When ordered CoNiGe0.5Si1.5 (Amm2) is calculated with AM05 (remark: doubtful: it includes the strain energy of another functional's geometry), the energy relative to the composition-weighted average of Ni4GeSi3 and Co4GeSi3 in their Amm2 forms is -28.39 meV/atom.

When Co3NiGeSi3 (Amm2) is calculated with MACE-MPA-0 (machine-learned potential) (remark: doubtful: the cell and its end members may not have kept one structure), the energy relative to the composition-weighted average of Ni4GeSi3 and Co4GeSi3 in their Amm2 forms is -11.85 meV/atom.